With HSE06 ΔSCF on r2SCAN+rVV10 geometries, we obtain for a C atom (bonded to 3 H and C; one of 2 alike) of intact adsorbed AlMe2(OiPr) on a-SiO2 with OH coverage of 4.1 nm⁻² (adsorbed at a surface density of 0.69 × 10¹⁴ per cm²) (remark: its lab check passed, but had no case like this; one small patch, and a learned potential made the glass; the surface is metastable, as it has a lower form; at best metastable, as a reacted form is lower) a C 1s core ionization energy (relative to the vacuum level of the surface with no adsorbate, calibrated using one experimental peak) of 290.59 eV.